Computed values

Task: estimate the HSE06@PBE result for ordered AgTa0.5Nb0.5O3 (R3) (under biaxial strain of +2% in the (0001) plane).
Answer: theoretical band gap 3.79 eV

Q: What does PBEsol give for CN5Ta6 (P2/m)?
A: The shortest distance from N to its first shell of neighbours is 2.177 Å and the longest distance from N to its first shell of neighbours is 2.225 Å.